Calculated properties

RbAu (space group Pm-3m), -3% biaxial strain in the (001) plane | revPBE | ΔE vs. the undeformed cell 5.201 meV/atom | average in-plane normal stress (+ tensile, − compressive) -0.795 GPa
CoPtNi (space group P3m1), +0.75% uniaxial strain along [11-20] | EAM (force field) | ΔE vs. the undeformed cell 0.330 meV/atom | tension-positive uniaxial stress 1.145 GPa
alpha-BiB3O6 (space group C2), -0.8% uniaxial strain along [001] | PET-OMAD-S (machine-learned potential) | ΔE vs. the undeformed cell 0.271 meV/atom | tension-positive uniaxial stress -0.917 GPa
ZrMo2O8 (space group C2/c), -2% uniaxial strain along [100] | SevenNet-0 (machine-learned potential) | ΔE vs. the undeformed cell 1.242 meV/atom | tension-positive uniaxial stress -1.351 GPa
ordered Hg0.5Zn0.5S (space group P3m1), -1.6% uniaxial strain along [0001] | DFT-PBE | ΔE vs. the undeformed cell 1.755 meV/atom | tension-positive uniaxial stress -1.427 GPa
Ni3Cu3Sn2 (space group Pm), -1.5% uniaxial strain along [001] | MACE-MPA-0 (machine-learned potential) | ΔE vs. the undeformed cell 1.344 meV/atom | tension-positive uniaxial stress -2.203 GPa
rock salt CaO, +1% biaxial strain in the (001) plane | PBEsol+D4 | ΔE vs. the undeformed cell 2.114 meV/atom | average in-plane normal stress (+ tensile, − compressive) 2.479 GPa
Ni2Si (space group Pnma), +1% uniaxial strain along [001] | PET-OMAD-S (machine-learned potential) | ΔE vs. the undeformed cell 0.821 meV/atom | tension-positive uniaxial stress 2.429 GPa